## niobium disilicide (NbSi$_2$) (P6$_2$22), vacancy-mediated indium diffusion, Si-site substitutional–vacancy pair, vacancy also on the Si site
optB86b-vdW on r²SCAN geometries results
remark: not checked against measurements; activation energies built on it missed their lab check
activation energy for migration in the [001] direction: 0.90 eV
E$_m$ (3D), upper bound: 0.98 eV
energy of the highest solute–vacancy exchange transition state above the lowest-energy solute–vacancy pair: 0.51 eV

## aluminum (Al) (Fm$\bar{3}$m), vacancy-mediated yttrium diffusion, Al-site substitutional–vacancy pair, vacancy also on the Al site
optB86b-vdW on r²SCAN geometries results
remark: not checked against measurements
activation energy for migration in three dimensions: 0.41 eV
energy of the highest solute–vacancy exchange transition state above the lowest-energy solute–vacancy pair: 0.35 eV
solute–vacancy binding energy (positive = attractive): 0.11 eV

## RuTi (Pm$\bar{3}$m), vacancy-mediated silicon diffusion, Ti-site substitutional–vacancy pair, vacancy also on the Ti site
r2SCAN meta-GGA results
remark: not checked against measurements; an upper bound; activation energies built on it missed their lab check
activation energy for migration in three dimensions: 2.71 eV
energy of the highest solute–vacancy exchange transition state above the lowest-energy solute–vacancy pair: 1.83 eV

## diffusion of the pair of substitutional P and a vacancy on Al sites along the (112)[1-10] symmetric tilt grain boundary in θ-CuAl2
RPBE results
remark: not checked against measurements; a lower path may exist
migration barrier E$_m$, [11$\bar{1}$] direction: 1.05 eV

## molybdenum disilicide (MoSi$_2$) (I4/mmm), vacancy-mediated potassium diffusion, Si-site substitutional–vacancy pair, vacancy also on the Si site
RPBE on r²SCAN geometries results
remark: not checked against measurements; activation energies built on it missed their lab check
barrier to migration parallel to the (001) plane: 1.39 eV
E$_m$ (3D), upper bound: 2.20 eV
energy of the highest solute–vacancy exchange transition state above the lowest-energy solute–vacancy pair: 0.24 eV

## OsAl (Pm$\bar{3}$m), vacancy-mediated silver diffusion, Al-site substitutional–vacancy pair, vacancy also on the Al site
PBEsol on r²SCAN geometries results
remark: not checked against measurements; an upper bound; activation energies built on it missed their lab check
activation energy for migration in three dimensions: 3.22 eV
energy of the highest solute–vacancy exchange transition state above the lowest-energy solute–vacancy pair: 0.93 eV

## ruthenium monosilicide (RuSi) (Pm$\bar{3}$m), migration of the lithium interstitial
r2SCAN meta-GGA results
remark: not checked against measurements
activation energy for migration in three dimensions: 0.44 eV
highest saddle-point energy along the Li diffusion path relative to bulk Li: 5.57 eV
true interstitial energy above the ground-state configuration on a host lattice site: 0.31 eV
interstitial migration energy E$_m$ along a path that never takes a substitutional site: 0.25 eV

## cubic boron nitride, diffusion of the $\mathrm{Ca_{B}}$-$\mathrm{V_{B}}$ complex, path: the lowest for long-range travel, charge -4
HSE06 hybrid DFT results
remark: not checked against measurements
activation barrier for hopping: 4.06 eV
pressure derivative of the migration barrier, dE_m/dP: 0.1 Å3
minimum ∂E$_m$/∂ε$_{biax}$ over orientations, (001) plane, tensile strain positive: -138 meV/%
rate of change of the diffusion barrier with equibiaxial tensile strain in the (001) plane, highest value over orientations: 221 meV/%
lowest (signed) strain coefficient of the migration energy among orientations, under uniaxial tension along [110]: -235 meV/%
upper limit over orientations of the slope of hopping barrier versus tensile strain, uniaxial loading along [110]: 216 meV/%